Within r2SCAN shifted to the HSE06 gap, the potassium tin oxide K4SnO4 (No. 2) is found to have an onset of direct absorption at 1 per μm of 4.17 eV, a calculated onset above band gap of 0.16 eV, an onset of direct absorption at 10 per μm of 4.64 eV, a direct absorption at 589 nm of 0.00 per μm and an efficiency of an ideal solar cell 0.5 μm thick by direct absorption of 0.0 %.